Computed values

Crystal & Symmetry & Method & Result \\
\hline
VCaLiO$_{4}$ & Cmcm & r2SCAN & volume 12.7 Å³ per atom \\
CoSrP & P4/nmm & r2SCAN+rVV10 & log moment slope with log volume 0.94; hydrostatic bulk modulus 40.4 GPa \\
Sc10Ga3As3 & P-62m & r2SCAN & electrons outside the atoms per formula unit 0.41 \\
Sn$_{8}$PtPd$_{2}$ & P$\bar{1}$ & r2SCAN & electrons per atom (filled shells, Pd 4d) 9.3; band centre from the Fermi level (filled shells, Pd 4d) -3.71 eV; electrons per atom (filled shells, Pt 5d) 9.0; band centre from the Fermi level (filled shells, Pt 5d) -3.81 eV; electrons per atom (filled shells, Sn 5s) 1.5; band centre from the Fermi level (filled shells, Sn 5s) -7.11 eV \\